DFT results

| compound | symmetry | case | functional | remark | result |
|---|---|---|---|---|---|
| ZrF4 | P2_1/c, monoclinic | substitutional Cl on the F site (ClF), Wyckoff 4e, x = 0.14, y = 0.66, z = 0.52 | r2SCAN with HSE06 band edges | further charges may be stable | 0–0 transition energy for electron capture starting from charge state +1 5.50 eV; relaxation energy E_rel (electron capture, initial charge +1) 2.22 eV; mean phonon energy ħω for electron capture at q = +1 48 meV; lower limit on the Huang–Rhys factor for electron capture by a center of charge +1 46.5; classical electron capture barrier for charge state +1 1.21 eV; free-to-bound emission peak (radiative electron capture, initial q = +1) 3.28 eV |
| Sr0.267Ba0.733S3 | P-42_1m, tetragonal | random solid solution | r2SCAN+rVV10 | - | average barium–sulfur nearest-neighbour (NN) separation 3.35 Å; average strontium–sulfur nearest-neighbour (NN) separation 3.30 Å |